Computed values

Task: estimate the rev-vdW-DF2 result for the band of the C-C stretch of CH3 bonded to C (mixed with the bend of OH bonded to two Al; twist of CH2 bonded to C and Ru; the higher in wavenumber of 2 such; one mode per cell) at the reacting site after the step Ru(dmbd)(CO)3 → Ru(dmbd)(CO)2* + CO (dmbd = 2,3-dimethylbutadiene) on hydroxylated α-Al2O3(0001) with a bridging OH density of 15.3 nm⁻² (A_cell = 1.4 nm²) (remark: such values missed their lab check in r2SCAN+rVV10; the product may have lower forms).
Answer: vibrational frequency in the harmonic approximation 903 cm-1

Q: What does optB88-vdW//rev-vdW-DF2 give for RhCl(CO)* → RhCl* + CO* on Rh(211) with 5.6 CO/nm² preadsorbed (lateral cell area: 1.07 nm²) (remark: the same calculation in rev-vdW-DF2 missed its lab check on clean surfaces' barriers; an adsorbed state may be short-lived; the saddle has no imaginary mode on a rigid slab; the saddle is mainly another motion than the bond's breaking)?
A: The energy barrier for the surface reaction from the adsorbed initial state is 0.10 eV.

Task: estimate the r2SCAN + Landauer transport result for P substituting for Ru at the Σ9 (221)[1-10] symmetric tilt grain boundary in CsCl-type RuAl (3.75 solute atoms per nm²) (remark: this method missed its lab check on pure metals' clean boundaries; the solute changed the boundary's structure; may not be converged).
Answer: excess specific resistance relative to the clean boundary 0.558 fΩ m², RA product 1.41 fΩ m², mean electron reflectivity 66.0 % and G/A (Landauer) 0.4685 ×10¹⁵ S/m²

Q: What does HSE06 on r2SCAN geometries give for the recoil ejection of GeF3 from the surface of surface formed when 15.6 F atoms per nm² are added to clean Ge(100) with p(2×2) dimer buckling (center-of-mass impulse on GeF3 along the outward normal, with its Ge atom 1.12 Å below the highest atom and 1 Ge-Ge bond to the substrate, cell area 1.28 nm², T = 0 K) (remark: the same calculation in r2SCAN missed its lab check on differences between elements' cohesive energies)?
A: The unrelaxed removal energy of neutral GeF3 (all atoms fixed) is 2.58 eV.

Q: What does HSE06 on r2SCAN geometries give for an O atom (bonded to 1 In and 2 Zn; 2.95 Å from the defect) at interstitial H (charge -1; as a hydroxyl; nearest metals Zn at 2.5 Å, In at 2.6 Å, Zn at 2.9 Å, In at 2.9 Å and Zn at 3.4 Å) in In-Ga-Zn oxide (amorphous, 1:1:4 metal atomic ratio) (remark: such values missed their lab check; a learned potential made the glass; metals trap two of the electrons, and in HSE06 such forms are almost never as stable as charge +1; includes a lasting rearrangement of the glass)?
A: The C_Q (e²qQ/h) of ¹⁷O is 5.22 MHz.

Q: What does HSE06 ΔSCF on r2SCAN+rVV10 geometries give for a Sb atom (in C6H18SbSi2Zn; bonded to Zn and 2 Si) of the adsorbed product of the step O-ZnCl* + Sb(SiMe3)3 → O-Zn(Sb(SiMe3)2)* + SiMe3Cl (earlier: ZnCl2 binds at O-H and loses Cl as HCl) on α-cristobalite SiO2 (101) with silanol number α_OH = 4.9 nm⁻² (single silanols) (adsorbate coverage of 0.61 per nm²) (remark: not checked against measurements; the product may have lower forms)?
A: The core-level Sb 3d5/2 binding-energy shift (relative to Sb bonded to 3 Si in gaseous Sb(SiMe3)3) is 0.22 eV.

Task: estimate the BEEF-vdW on rev-vdW-DF2 geometries result for an ordered monolayer of the thiol C10H5F17S (R-SH → RS* + H*, R = 1H,1H,2H,2H-perfluorodecyl, H* on a surface anion) on bare tetragonal SrTiO3(001), SrO-ended (2.2 molecules/nm², 2 per cell) (remark: this kind of calculation missed its lab check; such changes were mostly too negative).
Answer: work function change upon coating (vacuum level shift, no band bending) 1.92 eV

Q: What does LAK on r2SCAN geometries give for an In atom (bonded to 6 O; 4.00 Å from the defect) at an O vacancy holding two H (charge 0; as two H on metals; the missing O was bonded to 3 In and 1 Zn; nearest metals In at 1.7 Å, Zn at 2.3 Å, In at 2.4 Å, In at 2.7 Å and In at 3.6 Å) in a-In-Zn-O (cation ratio In:Zn = 1:3) (remark: such values missed their lab check, which had only other elements; a learned potential made the glass)?
A: The ¹¹⁵In NQCC (C_Q) is 91 MHz.